Simulation summary

- BaRuAs [P4/nmm], -2% biaxial strain in the (001) plane: DFT-HSE06 calculated bandgap 0.00 eV
- RuRh [I4_1/amd]: DFT-r2SCAN calculated bandgap 0.00 eV
- Al2PSb [Pmc2_1], +0.5% biaxial strain in the (001) plane: HLE17 calculated bandgap 1.56 eV
- InAl3P2As2 [R3m], +2% biaxial strain in the (0001) plane: r2SCAN+D3(BJ)-ATM calculated bandgap 1.77 eV
- Ga3AlAs3Sb [Amm2]: r2SCAN0 (remark: doubtful: differences from other cells or methods may come from unequal k-meshes, smearings or other settings) calculated bandgap 1.90 eV
- C2HgN2S2 [C2/m], at 2 GPa: r2SCAN+rVV10+SOC calculated bandgap 2.55 eV
- KGaSe2 [C2/c], +1.6% biaxial strain in the (001) plane: r2SCANh calculated bandgap 3.53 eV
- sulfur dioxide [P2_12_12_1], +4.5% shear strain between [001] and [010]: PBEsol+D3(BJ) calculated bandgap 2.87 eV
- CuBi2VO6 [C2/m], on the lattice of CuBi2MnO6: HISS (remark: doubtful: a control may not isolate what it is meant to, or may not be quite as described) calculated bandgap 3.07 eV
- CaMg3Se4 [Cm], -3.6% uniaxial strain along [010]: HSE12s calculated bandgap 3.48 eV
- NbMoCuAl3 [R3m]: DFT-HSE06 calculated bandgap 0.00 eV
- AuFe2Zn [P4/mmm]: DFT-PBEsol calculated bandgap 0.00 eV